Formula, Symmetry, System, Method, Ionization potential [eV]
(112̄0) rhombohedral Sn₃SiGeC₃ surface, R3m, slab thickness = 3.6 Å, HSE06, 4.6
trigonal Ge₂Sb₂Se₅, P3̄m1, "two-dimensional (2D) nanosheet, number of layers: 1", r2SCAN+rVV10, 5.3